DFT results

1. Sn$_{2}$CSi$_{5}$ (space group P$\bar{4}$2m): TM N(E) within ~0.2 eV of E$_{F}$ 0.329 states/eV per atom
2. TaNiRhZn (space group I$\bar{4}$m2), lattice parameters set to TaIrRhZn values: DFT-r2SCAN N(E) within ~0.2 eV of E$_{F}$ 0.700 states/eV per atom, average v$_{F}$ 2.269 10⁵ m/s, maximum site-projected spin moment 0.029 μB, Drude ħω_p (c-axis component) 2.911 eV, ρλ along the c-axis 18.43 10⁻¹⁶ Ω m²
3. Au$_{2}$SnSb (space group R$\bar{3}$m), (11$\bar{2}$0) in-plane biaxial strain of -0.75%: r2SCAN+rVV10 N(E) within ~0.2 eV of E$_{F}$ 0.437 states/eV per atom, average v$_{F}$ 10.62 10⁵ m/s, E$_{strain}$ 0.843 meV per atom, direction-averaged in-plane stress σ$_{ip}$ (positive for tension) -0.839 GPa
4. Ca$_{3}$Mg (space group P6$_{3}$/mmc): DFT-HSE06 (remark: doubtful: it includes the strain energy of another functional's geometry) ΔE$_{mix}$ vs. P63/mmc Mg and P63/mmc Ca -4.451 meV per atom